DFT results

| Crystal | Symmetry | System | Method | Remark | Result |
|---|---|---|---|---|---|
| SSe5TaY | Pm, No. 6 | - | SevenNet-0 (machine-learned potential) | doubtful: it includes the strain energy of another functional's geometry | energy of mixing from YTaS6 and YTaSe6 in the Pm structure 11.26 meV/atom |
| GeSiTiW | Pmm2, No. 25 | - | AM05 | - | density of states within about 0.4 eV of the Fermi level 0.470 states/eV per atom |
| Ga3Al3N3As2P | P31m | - | PBEsol | - | density of states within about 0.4 eV of the Fermi level 0.118 states/eV per atom |
| GeSc2SeTe3 | Imm2 | (010) surface, 8.8 Å film | PBEsol | - | ionization potential 4.48 eV |